| Compound | Space group | Method | Result |
|---|---|---|---|
| BaGa2AlGe | Imm2 | DFT-r2SCAN | V_zz(Ba) 3.35 ×10²¹ V/m²; EFG asymmetry parameter η at the Ba site 0.42; Ba NQCC (absolute value) 19.1 MHz; frequency of the uppermost Ba NQR line 9.84 MHz; V_zz(Al) -1.21 ×10²¹ V/m²; EFG asymmetry parameter η at the Al site 0.42 |
| rhombohedral Sb₂TeI | R3̄m, rhombohedral | r²SCAN+rVV10 | V_zz(Te) -4.47 ×10²¹ V/m²; EFG asymmetry parameter η at the Te site 0.00; V_zz(I) 17.5 ×10²¹ V/m²; EFG asymmetry parameter η at the I site 0.00; I NQCC (absolute value) 292 MHz; frequency of the uppermost I NQR line 87.5 MHz |